compound & space group & case & method & remark & result \\
\hline
Si & Fd-3m & Au interstitial at the 90° Shockley partial dislocation, Burgers vector 1/6⟨112⟩, line along ⟨110⟩, glide plane (111), core structure: glide set, with the single-period reconstruction, one defect per 15.4 Å of line & r2SCAN meta-GGA & - & nearest-neighbor distance of Au at the dislocation core, charge state +1 2.38 Å; Löwdin charge on Au at the dislocation core in charge state +1 0.63 e; lowest-energy site to core center distance (q = +1) 3.3 Å; excess Voronoi volume, in the undecorated dislocation core, of the lowest-energy site for defect charge +1 0.1 % \\
wurtzite AlN & P63mc & Ge-S pair (Ge(Al)–S(N)), charge +1, spin 1/2, about Cs symmetry, nucleus: Al with 4 N at 1.88 to 1.92 Å, 2.67 Å from the atom with the most spin, mean of 2 alike & HSE06 hybrid DFT & this charge is never the stable one & quadrupole coupling constant C_Q(²⁷Al) -2.74 MHz; EFG asymmetry parameter η 0.89; integrated spin magnetization in the atom's Voronoi volume 0.046 electrons; integrated s spin density inside the atomic PAW sphere -0.001 electrons; spin-up minus spin-down p occupation in the atom's PAW sphere 0.003 electrons; integrated d spin density inside the atomic PAW sphere 0.007 electrons \\